PtOsO4 (Cmmm)
functional: PBEsol
net magnetization: 0.0 μB per atom